DFT results

At the r²SCAN+rVV10 level, a Fm-3m Cu(111)/P-4m2 CdZnTe2(100) [zincblende (110)] stack shows a shortest distance across of 2.56 Å and an interface dipole of 0.518 eV.